{"formula": "HfSiO4", "sg": "I41/amd", "case": "Fe on Hf's site, charge 0, spin 3, about C1 symmetry, nucleus: O with 1 Si at 1.63 Å, 1 Fe at 2.11 Å and 1 Hf at 2.26 Å, 2.11 Å from the atom with the most spin", "xc": "DD-PBE0 on HSE06 geometries", "remark": "the ground state is unsure", "isotropic ¹⁷O hyperfine constant A_iso [MHz]": -12.1, "A_dip(¹⁷O) (A∥ = A_iso + 2A_dip) [MHz]": -1.59, "spin density integrated over the atom's Voronoi cell [electrons]": 0.082}
{"formula": "(101) surface of α-cristobalite SiO2 with 4.9 Q³ silanols per nm²", "case": "reaction O-Si(SiCl3)Cl2* + glycol → O-Si(SiCl3)Cl(OCH2CH2OH)* + HCl (co-reactant's ligand exchange; following O-H* + Si2Cl6 → O-Si(SiCl3)Cl2* + HCl; the grafted Si is bonded to one O of the surface; SiCl3 = trichlorosilyl), cell area 1.63 nm²", "xc": "HSE06-D3(BJ)//r2SCAN+rVV10 with a ωB97M-V cluster correction", "remark": "not checked against measurements", "E_ads before reaction (negative = bound) [eV]": -0.99, "energy of the separated products relative to the separated reactants [eV]": -0.39, "reaction energy ΔE from non-interacting reactants to adsorbed products, desorption not included [eV]": -0.86, "energy required to desorb the gaseous product [eV]": 0.46}
{"formula": "scandium trialuminide (Al3Sc)", "sg": "Pm-3m, #221", "case": "freestanding 3.07-nm-thick (111)-oriented thin film, 13 atomic layers thick, top surface covered by an ordered oxygen overlayer at 3.5 atoms nm⁻²", "xc": "RPBE on rescaled r2SCAN geometries", "remark": "not checked against measurements", "E_ads per O atom (vs. ½ O2, negative = exothermic, ZPE excluded) [eV]": -4.21}
{"formula": "bulk PdCl2", "sg": "Pnnm", "case": "etch reaction PdCl2(s) + H2(g) → PdHCl(g) + HCl(g)", "xc": "r2SCAN+rVV10", "ΔE_overall per atom removed [eV]": 3.14}
{"formula": "near-interface carbon interstitial in SiO2/4H-SiC(1-100)", "case": "located 1.0 Å inside the amorphous SiO2 layer from interface 1, coordinated by 1 C + 1 O at charge +2 and by 1 O at charge -2", "xc": "TASK", "remark": "one site in one model; includes a wider rearrangement of the stack; its rebonding leaves an atom further out short of a bond; the same calculation in HSE06 missed its lab check", "position of the +1/0 charge transition level relative to the valence-band maximum of 4H-SiC [eV]": 1.12, "position of the 0/-1 charge transition level relative to the valence-band maximum of 4H-SiC [eV]": 2.60}
{"formula": "NiAl", "sg": "Pm-3m", "case": "randomly placed F atoms on Ni sites, 6.1 per 100 lattice sites, or 12% of the Ni sites", "xc": "r2SCAN on PBEsol geometries", "remark": "many defects may have changed form on relaxing", "Fermi-level DOS per atom [states/(eV atom)]": 0.35}
{"formula": "AlOs", "sg": "Pm-3m, #221", "case": "freestanding 3.15-nm-thick (100)-oriented thin film, 21-atomic-layer slab, Al termination on both surfaces, 300 K, current ∥ [010]", "xc": "RPBE on rescaled r2SCAN geometries", "remark": "not checked against measurements", "ballistic conductance per width G/W at -0.2 eV relative to the Fermi level [G₀/nm]": 50.7, "ballistic conductance per width G/W at -0.1 eV relative to the Fermi level [G₀/nm]": 47.4, "ballistic conductance per width G/W at +0.1 eV relative to the Fermi level [G₀/nm]": 41.0, "ballistic conductance per width G/W at +0.2 eV relative to the Fermi level [G₀/nm]": 36.5}
{"formula": "perovskite BaTiO3 doped with La and K on the Ba site (1 and 1 per 8 formula units, respectively)", "case": "most stable configuration found, fully relaxed, monoclinic Cm, pseudocubic a ≤ b ≤ c", "xc": "DFT (LDA)", "remark": "not checked against measurements", "unit-cell edge length a [angstrom]": 3.922, "unit-cell edge length b [angstrom]": 3.922, "unit-cell edge length c [angstrom]": 3.928, "V_cell/Z [Å3]": 60.43, "mean bridging-anion bond angle between neighbouring octahedra [°]": 174.1, "largest deviation of α, β or γ from 90° [°]": 0.1}
{"formula": "diamond cubic silicon", "sg": "Fd-3m, #227", "case": "Au–Sb defect pair (Au_Si–Sb_Si), charge -1, spin 1/2, about Cs symmetry, nucleus: Au with 3 Si at 2.35 to 2.37 Å and 1 Sb at 2.64 Å, part of the defect and with the most spin", "xc": "r2SCAN on HSE06 geometries", "spin density integrated over the atom's Voronoi cell [electrons]": 0.184}
{"formula": "formation of the [Au(C2H3O2)(OH)]⁻ anion by H⁺ release from aqueous [Au(C2H3O2)(H2O)]", "case": "ligand, in any protonation state: acetate", "xc": "PBE0-D3(BJ)/SMD//B3LYP-D4 with no outer waters and a literature proton hydration energy", "remark": "the same calculation in ωB97M-V/SMD missed its lab check; the method's mean absolute error on like measurements is 4.1 log units", "acid dissociation constant (pKa) at 25 °C": 5.4}
{"formula": "amorphous ternary oxide containing gallium and zinc in a mole ratio of 1 to 2", "case": "Zn atom (bonded to 4 O; 2.44 Å from the defect) at an O vacancy (charge +2; the missing O was bonded to 1 Ga and 3 Zn; nearest metals Zn at 2.3 Å, Zn at 2.4 Å, Zn at 2.7 Å, Ga at 3.0 Å and Ga at 3.5 Å)", "xc": "LAK on r2SCAN geometries", "remark": "such values missed their lab check; a learned potential made the glass", "⁶⁷Zn quadrupolar coupling constant C_Q [MHz]": 32.6}
{"formula": "wurtzite gallium nitride", "sg": "P6_3mc, #186", "case": "As–Cd defect pair (As_N–Cd_Ga), charge-state-specific ground-state geometry", "xc": "DFT-HSE06", "remark": "not checked against measurements", "minimum principal component of the elastic dipole tensor for q = 0 (positive = expansive) [eV]": 22.5, "middle principal value of the elastic dipole tensor Pij at q = 0 (positive = expands the crystal) [eV]": 32.4, "maximum eigenvalue of the elastic dipole tensor Pij for q = 0 (positive = expansive) [eV]": 33.4}